Calculated properties

PBE run on ZnCdS₂ (P3m1, No. 156) finished: bulk modulus = 60 GPa
PBEsol run on PtMg (P-6m2, No. 187) finished: bulk modulus = 135 GPa